Calculated properties

Compound	Symmetry	System	Functional	Surface energy per unit area [J/m²]
Fe5Ge	P-3m1	(10-12) surface	r2SCAN	2.16
orthorhombic Ru7IrO16	#71	(1 0 0) facet	r2SCAN	1.35